Ba3 In2 Pd7 (C2/m) by SCAN+rVV10 -> N(E) within ~0.4 eV of EF 0.408 states/eV per atom
Hf2 Pd9 Sn1 (P4/mmm), Pd(Hf)^{×} center, 24-atom cell by DFT (r2SCAN) -> N(E) within ~0.4 eV of EF 0.492 states/eV per atom
PdAuAg4 (C2/m), neutral Au-on-Pd antisite, 36-atom cell by hybrid DFT (HSE06) -> N(E) within ~0.4 eV of EF 0.242 states/eV per atom
Al3 Ca3 Sn2 Zn1 (P31m) by HISS -> N(E) within ~0.4 eV of EF 0.258 states/eV per atom
TaIr (Pmma), Pb substituting for Ir (site 2 of 2), 1 in 12 by DFT (r2SCAN) -> N(E) within ~0.4 eV of EF 0.694 states/eV per atom
C2 Ta1 Ti3 (P63/mmc) by r2SCAN+SOC -> N(E) within ~0.4 eV of EF 0.582 states/eV per atom
Co1 Ti2 (Fd-3m), Bi(Ti) center (6-fold site), 1 in 16 by DFT (r2SCAN) -> N(E) within ~0.4 eV of EF 0.979 states/eV per atom
ordered Ge0.5Si2.5C (P3m1) by GFN1-xTB (tight binding) -> N(E) within ~0.4 eV of EF 0.163 states/eV per atom
As2 Ti6 Zn1 (P31m) by hybrid DFT (HSE06) -> N(E) within ~0.4 eV of EF 0.520 states/eV per atom
Mg1 Sc4 Se8 Y1 (R3m) by hybrid DFT (HSE06) -> N(E) within ~0.4 eV of EF 0.409 states/eV per atom
La2Pd4Ge3Si (P-4m2), neutral La vacancy, 30-atom cell by DFT-PBEsol -> N(E) within ~0.4 eV of EF 0.532 states/eV per atom
Al12 Nb1 Ta1 Ti2 (P4/mmm), Hg(Al) center (next to 8 Al and 4 Nb), 8.33% Hg by hybrid DFT (HSE06) -> N(E) within ~0.4 eV of EF 0.314 states/eV per atom
Ru1 Sn4 Zn1 (I4/mcm) by HISS (remark: doubtful: the k-mesh, or the interpolation on it, may be too coarse) -> N(E) within ~0.4 eV of EF 0.186 states/eV per atom
Co1 Mo1 Ti2 (Fm-3m), Hf(Ti) center, 1 in 16 by MS0 -> N(E) within ~0.4 eV of EF 0.727 states/eV per atom
Cs2 I6 Na1 V1 (P-3m1), Na(i)^{×} center, 30-atom cell by DFT (r2SCAN) (remark: doubtful: the cells may be in different spin or electronic states, so their differences needn't come from the stated change) -> N(E) within ~0.4 eV of EF 0.172 states/eV per atom
In1 La2 Rh2 (P4/mbm), Y(La) center, 1 in 12 by DFT (r2SCAN) -> N(E) within ~0.4 eV of EF 0.600 states/eV per atom
Co5 Nb1 (C2/c) by DFT-PBEsol -> N(E) within ~0.4 eV of EF 1.237 states/eV per atom, DOS spin polarization near EF -33.95 %, largest local magnetic moment (spin contribution) 1.138 Bohr magnetons
Au4 Ga3 La2 Si1 (C222) by r2SCAN+D4+SOC -> N(E) within ~0.4 eV of EF 0.458 states/eV per atom
Al5 As1 In1 N5 (P3m1) by r2SCAN+SOC -> N(E) within ~0.4 eV of EF 0.088 states/eV per atom
NiAs-type SnCu (P63/mmc), Ag(Cu) center, 1 in 16 by DFT-PBEsol (remark: doubtful) -> N(E) within ~0.4 eV of EF 0.301 states/eV per atom
ZnVAlO4 (Imma), neutral V-on-Al antisite, 28-atom cell by DFT (LDA) -> N(E) within ~0.4 eV of EF 0.412 states/eV per atom, DOS spin polarization near EF 91.53 %, net spin magnetisation per cell 10 Bohr magnetons, largest local magnetic moment (spin contribution) 1.784 Bohr magnetons
Ge9C (R3m) by vdW-DF3-opt2 -> N(E) within ~0.4 eV of EF 0.094 states/eV per atom
Ba3 Fe1 O9 Ru1 Zn1 (P3m1) by vdW-DF2 (remark: not the ground state) -> N(E) within ~0.4 eV of EF 0.469 states/eV per atom, DOS spin polarization near EF 8.98 %, largest local magnetic moment (spin contribution) 2.144 Bohr magnetons
La5Co2Ge (Fmmm), neutral Ge vacancy, 32-atom cell by r2SCAN+rVV10 -> N(E) within ~0.4 eV of EF 0.892 states/eV per atom